With PBEsol on HSE06 geometries, we obtain for a Pt_Ga center in zinc-blende GaAs (charge +1, spin 1, about Cs symmetry, nucleus: As with 1 Pt at 2.43 Å and 3 Ga at 2.46 to 2.50 Å, 2.43 Å from the atom with the most spin, mean of 2 alike) (remark: the ground state is unsure; sensitive to the k-mesh) a ⁷⁵As nuclear quadrupole coupling constant of 31.2 MHz and a Voronoi atomic spin population ρ of 0.158 electrons.